Calculated properties

Calculations on SnSi3C2Ge2 (Pmm2) (+2.4% biaxial strain in the (001) plane) with GFN1-xTB (tight binding) yield an electronic density of states near the Fermi level (within about 0.2 eV) of 0.138 states/eV per atom, a strain-induced change in total energy of 8.637 meV per atom and an average of the two in-plane principal stresses (tension taken as positive) of 3.279 GPa.
With DFT-PBEsol, we obtain for FeCo3 (Pm-3m) an atomic volume of 10.6 Å^3/atom.